Within PBEsol, a neutral Ni-on-Si antisite defect (next to 1 Ni, 3 Si and 3 Ti) in NiTiSi4 in C2/m (36-atom cell, from the pure elements) is found to have a formation energy E_f of 0.38 eV.

A neutral O vacancy defect (site 7 of 7) in Ta2ThO7 in P-1 (40-atom cell, from the pure elements) was studied in HSE06 (remark: doubtful: it includes the strain energy of another functional's geometry), where its formation energy E_f equals 5.46 eV.

Within PBEsol, a neutral Si vacancy (site 2 of 3) in Sn3Ge2Si3 in P3m1 (32-atom cell, from the pure elements) is found to have a formation energy E_f of 1.04 eV.

Within r2SCAN, a neutral Al vacancy (site 1 of 2) in HgAl2Po4 in I-4 (35-atom cell, from the pure elements) (remark: doubtful) is found to have a formation energy E_f of 2.56 eV.

A neutral Ge vacancy defect (next to 2 Ge and 2 Si) in GeSi2 in Fmmm (60-atom cell, Si-rich) was studied in HSE06 (remark: doubtful: it includes the strain energy of another functional's geometry), where its formation energy E_f equals 3.67 eV.

A neutral Cs interstitial in InNaCs2Br6 in Fm-3m (30-atom cell, from the pure elements) was studied in HSE06 (remark: doubtful: it includes the strain energy of another functional's geometry), where its formation energy E_f equals 0.30 eV.

A neutral Na interstitial in MoNa2F6 in P-31m (27-atom cell, from the pure elements) was studied in r2SCAN, where its formation energy E_f equals -2.17 eV.

Within HSE06, a neutral Sb vacancy (site 2 of 2) in Ga3PSb2 in R3 (24-atom cell, from the pure elements) (remark: doubtful: it includes the strain energy of another functional's geometry) is found to have a formation energy E_f of 2.76 eV.